DFT results

KNiPS4 (P42/mnm, no. 136), +3% biaxial strain in the (001) plane
functional: DFT-PBEsol
average volume per atom: 27 Å³/atom

CoNiSi4 (R-3m)
functional: GFN1-xTB (tight binding)
average volume per atom: 14 Å³/atom

CoNi3GeSi3 (Pm, no. 6), +3% biaxial strain in the (010) plane, other dimensions held
functional: r²SCAN+rVV10
density of states within about 0.2 eV of the Fermi energy: 0.298 states/eV per atom

Co2NiCu (I4/mmm, no. 139)
functional: LDA (VWN)
density of states within about 0.2 eV of the Fermi energy: 1.185 states/eV per atom
average band velocity magnitude at EF: 2.625 10⁵ m/s
electron spin polarization in an energy window around EF: -70.81 %
maximum spin magnetic moment on a single atom: 1.609 μ_B

La2PbS4 (I-42d, no. 122)
functional: DFT-PBEsol
theoretical direct gap Eg,dir: 2.170 eV

ScCu2InO4 (P-3m1, no. 164), -1.5% biaxial strain in the (0001) plane
functional: MACE-MPA-0 (machine-learned potential)
strain energy per atom: 4.044 meV atom⁻¹
mean biaxial stress (tension positive): -3.247 GPa

Sn4C3Ge (P3m1), at 8 GPa
functional: SCAN
density of states within about 0.2 eV of the Fermi energy: 0.223 states/eV per atom

TaW3 (Cmmm)
functional: PET-OMAD-S (machine-learned potential)
bulk modulus K: 262 GPa

ScRuZn2 (Fm-3m)
functional: SevenNet-0 (machine-learned potential)
average volume per atom: 16 Å³/atom

HfZr3S8 (P-4m2, no. 115)
functional: DFT (r2SCAN)
orientationally averaged effective hole mass (harmonic average): 0.430 mₑ

HfTiV2O8 (Pm, no. 6)
functional: HSE03
maximum spin magnetic moment on a single atom: 0.971 μ_B

InGaSe3 (R32, no. 155), on the lattice of InGaS3
functional: DFT (r2SCAN)
bulk modulus K: 139 GPa

4H-silicon carbide (P63mc, no. 186), -1% biaxial strain in the (11-20) plane
functional: DFT (r2SCAN)
electron band mass: 0.34 mₑ
experiment: unstrained SiC (4H, P63mc): electron mass 0.36 m_e (conductivity)

In4PAs2Sb (Amm2, no. 38), +1.6% uniaxial strain along [010], other dimensions held
functional: GFN1-xTB (tight binding)
strain energy per atom: 0.839 meV atom⁻¹
stress along the uniaxial loading direction (positive for tension): 0.664 GPa

KSb2 (Fd-3m, no. 227), on the lattice of KBi2
functional: LDA+SOC
remark: doubtful
density of states within about 0.2 eV of the Fermi energy: 0.730 states/eV per atom

MgPb2TeO6 (Fm-3m, no. 225), +1.5% biaxial strain in the (001) plane
functional: DFT (r2SCAN)
strain energy per atom: 4.048 meV atom⁻¹
mean biaxial stress (tension positive): 3.296 GPa

ZrW3Si4 (Pmm2), -0.5% uniaxial strain along [010]
functional: PET-OMAD-S (machine-learned potential)
average volume per atom: 15 Å³/atom

L12 LaSn3 (Pm-3m)
functional: DFT-PBE
orientationally averaged unscreened plasma frequency: 6.783 eV
mean ρ0 × λ over crystal directions: 9.929 10⁻¹⁶ Ω m²

Al2NP (P-4m2, no. 115)
functional: RPBE
theoretical bandgap energy: 0.0 eV

Mn2OSe (R-3m)
functional: BLYP
remark: doubtful: differences from other cells or methods may come from unequal k-meshes, smearings or other settings
maximum spin magnetic moment on a single atom: 3.731 μ_B

CuAu-I AlInAs2, +1.6% uniaxial strain along [110]
functional: GLLB-SC
orientationally averaged effective hole mass (harmonic average): 0.166 mₑ

GeSe, sheet, +1% biaxial strain in its plane
functional: HSE06@PBE
theoretical direct gap Eg,dir: 1.345 eV

BaAl2SnO6 (R32, no. 155), at 2.5 GPa
functional: DFT-PBEsol
average volume per atom: 11 Å³/atom

rutile tin dioxide
functional: DFT-PBEsol
a-axis length: 4.773 Å
cell length c: 3.217 Å
density: 6.830 g/cc
average distance from each atom to its closest neighbor: 2.067 Å
minimum first-shell coordination distance d_min of O: 2.067 Å
longest O–neighbour distance in the first coordination sphere: 2.073 Å
experiment: a = 4.74, c = 3.19 Å (rutile), density 6950 kg/m³ (tetragonal, 293 K)

Ta2MoCo9 (R-3m, no. 166), -0.8% uniaxial strain along [0001]
functional: DFT (r2SCAN)
density of states within about 0.4 eV of the Fermi energy: 0.821 states/eV per atom

Al3GaN4 (P3m1, no. 156)
functional: DFT-PBEsol
density: 4.013 g/cc
average distance from each atom to its closest neighbor: 1.903 Å
a-axis length: 3.130 Å
cell length c: 10.08 Å
mean Al-site bond distance (CN = 4): 1.899 Å

SnW3Se6Te2 (Pm)
functional: DFT-PBE
density of states within about 0.4 eV of the Fermi energy: 0.257 states/eV per atom

WTi3Te8 (Imm2)
functional: rev-vdW-DF2
density of states within about 0.4 eV of the Fermi energy: 0.710 states/eV per atom

BaGa2H2 (P-3m1, no. 164)
functional: DFT-PBE
heat of formation: -0.4 eV per atom

SnGeSi2O8 (P3), at 4 GPa
functional: DFT (r2SCAN)
electron band mass: 0.56 mₑ

Ta5C2N3 (R-3m, no. 166), at 8 GPa
functional: WC
density of states within about 0.2 eV of the Fermi energy: 0.372 states/eV per atom

SrPbZr2O6 (Pmm2)
functional: SevenNet-l3i5 (machine-learned potential)
average volume per atom: 15 Å³/atom